DFT results

Formula & Space group & Case & Method & Remark & Result \\
\hline
BGaIn2PSb3 & Pmm2, orthorhombic & - & DFT-PBEsol & - & density of states within about 0.4 eV of the Fermi level 0.082 states/eV per atom; shear modulus (Hill average) 31.68 GPa; Young's modulus (Hill average) 80.77 GPa; highest zone-centre vibration of the computed cell 524.2 cm⁻¹; energy of mixing from In2GaBSb4 and In2GaBP4 in the Pmm2 structure 11.10 meV/atom; Poisson's ratio (Hill average) 0.275 \\
GaMg3Sr2 & R-3m, rhombohedral & - & DFT-r2SCAN & - & density of states within about 0.4 eV of the Fermi level 0.636 states/eV per atom; highest zone-centre vibration of the computed cell 269.0 cm⁻¹ \\
AgPd2Pt2Sr & Imm2, orthorhombic & - & DFT-PBEsol & - & density of states within about 0.4 eV of the Fermi level 0.592 states/eV per atom; shear modulus (Hill average) 52.65 GPa; Young's modulus (Hill average) 140.4 GPa; highest zone-centre vibration of the computed cell 257.3 cm⁻¹; energy of mixing from SrPd4Ag and SrPt4Ag in the F-43m structure -3.858 meV/atom; Poisson's ratio (Hill average) 0.333 \\
FeCN2 & R-3m & - & DFT-PBEsol & - & density of states within about 0.4 eV of the Fermi level 0.430 states/eV per atom; highest zone-centre vibration of the computed cell 2014 cm⁻¹; largest spin moment on one atom 3.155 μB \\
In5N2PSb2 & Cm, monoclinic & - & HSE03 & - & density of states within about 0.4 eV of the Fermi level 0.081 states/eV per atom \\
Al4Nb3Ti3W2 & I4/mmm, tetragonal & - & DFT-PBEsol & - & density of states within about 0.4 eV of the Fermi level 0.776 states/eV per atom; highest zone-centre vibration of the computed cell 339.5 cm⁻¹; energy of mixing from Ti3WAl2 and Nb3WAl2 in the P4/mmm structure -3.380 meV/atom \\
Hf2Ti2AsSb & I4mm & - & revTPSS & - & density of states within about 0.4 eV of the Fermi level 0.621 states/eV per atom \\
ordered Ca2IrIn0.5Ga0.5N & I4/mmm, tetragonal & - & DFT (LDA) & - & density of states within about 0.4 eV of the Fermi level 0.449 states/eV per atom \\
Ta2NbV3AsP5 & Cm & - & DFT-PBEsol & - & density of states within about 0.4 eV of the Fermi level 0.337 states/eV per atom; energy of mixing from Ta2Nb4AsP5 and Ta2V4AsP5 in the Cm structure 3.280 meV/atom \\
Ir3Mn & P4/mmm, tetragonal & biaxial ε_∥ = +2.25%, (110) plane & WC & not the ground state & density of states within about 0.4 eV of the Fermi level 1.037 states/eV per atom; largest spin moment on one atom 2.534 μB \\
BaZn2 & P6/mmm, hexagonal & - & DFT (LDA) & - & density of states within about 0.4 eV of the Fermi level 0.711 states/eV per atom \\
HfPt10Ta & C2/m, monoclinic & biaxial ε_∥ = -2%, (001) plane & r2SCAN+D3(BJ) & - & density of states within about 0.4 eV of the Fermi level 0.691 states/eV per atom \\
Co9Ta2Ti & P-3m1, trigonal & biaxially strained by +3% in the (0001) plane, cell otherwise fixed & WC & - & density of states within about 0.4 eV of the Fermi level 1.331 states/eV per atom \\
Mo3Nb4Ta2W3 & I4/mmm, tetragonal & - & vdW-DF2 & - & density of states within about 0.4 eV of the Fermi level 0.732 states/eV per atom \\
YMnRuGe2 & F222 & - & r2SCAN+rVV10 & - & density of states within about 0.4 eV of the Fermi level 0.377 states/eV per atom; spin polarisation near the Fermi level 9.03 %; largest spin moment on one atom 3.347 μB \\
CoFe5 & P-62m, hexagonal & - & PBEsol+SOC & - & density of states within about 0.4 eV of the Fermi level 1.399 states/eV per atom; energy of mixing from Co and Fe in the P63/mmc structure 20.87 meV/atom \\
ZrMoN2 & P312 & - & TPSS & - & density of states within about 0.4 eV of the Fermi level 0.320 states/eV per atom \\
PdAuZn10 & C2/m & - & rMS-RPBEl & - & density of states within about 0.4 eV of the Fermi level 0.217 states/eV per atom \\
Bi4Se3 & R-3m, rhombohedral & in the Sb4Se3 lattice & rMS-RPBEl & - & density of states within about 0.4 eV of the Fermi level 0.175 states/eV per atom \\
Ga3GeMg6Si2 & C2, monoclinic & biaxial ε_∥ = -2.4%, (001) plane & DFT-PBEsol & - & density of states within about 0.4 eV of the Fermi level 0.221 states/eV per atom; energy relative to the unstrained cell 9.748 meV/atom; mean in-plane stress, positive in tension -3.409 GPa \\
SnGe5P6 & Cm & at 3 GPa & r2SCAN+D3(BJ) & - & density of states within about 0.4 eV of the Fermi level 0.073 states/eV per atom \\
PSSeZr2 & P2/m, monoclinic & - & HSE03+SOC & - & density of states within about 0.4 eV of the Fermi level 0.278 states/eV per atom \\
Ir3Ni2PdSc6 & Cmmm, orthorhombic & - & DFT-HSE06 & - & density of states within about 0.4 eV of the Fermi level 0.387 states/eV per atom; energy of mixing from Sc2IrPd and Sc2IrNi in the P4/mmm structure 8.232 meV/atom \\
ordered Ta5Mo0.5W0.5 & C2/m, monoclinic & biaxially strained by +1.5% in the (001) plane, cell otherwise fixed & DFT-r2SCAN & - & density of states within about 0.4 eV of the Fermi level 1.121 states/eV per atom; energy relative to the unstrained cell 11.25 meV/atom; mean in-plane stress, positive in tension 6.482 GPa \\